Crystal & Space group & Case & Functional & Density of states within about 0.2 eV of the Fermi energy [states/eV per atom] & Average in-plane stress (tensile positive) [GPa] \\
\hline
trigonal HfSnS₂Te₂ & P3̄m1 & (0001) plane strained biaxially by -2% & rev-vdW-DF2 & 0.226 & -2.188 \\